First-principles data

Calculations on wurtzite-derived zinc silicon nitride(100) with the study of a molecule's splitting in DFT (r2SCAN, on a path from the gas that only a learned potential relaxed) (remark: on (100)) yield a kinetic barrier to dissociative adsorption of H₂ gas with the r2SCAN meta-GGA of 0 eV. Calculations on Na₂Au₄Zn₃(001) in Cmcm, no. 63 with DFT (r2SCAN) (remark: on (001), next to Au) yield a kinetic barrier to dissociative adsorption of H₂ gas with the r2SCAN meta-GGA of 0.49 eV, an energy of the H₂ dissociation transition state with the r2SCAN functional of 0.49 eV and a H₂ dissociated-state energy with the fragments next to each other (r2SCAN meta-GGA) of -0.06 eV. With the study of a molecule's splitting in DFT (r2SCAN, on a path from the gas that only a learned potential relaxed), we obtain for FeWN₂(101̄3) in P6₃/mmc, no. 194 (remark: on (10−13)) a kinetic barrier to dissociative adsorption of H₂ gas with the r2SCAN meta-GGA of 0 eV. With DFT (r2SCAN), we obtain for the (131) surface of YNiSi3 in Cmmm (remark: on (131), with the saddle 0.29 eV below the gas) a kinetic barrier to dissociative adsorption of H₂ gas with the r2SCAN meta-GGA of 0 eV.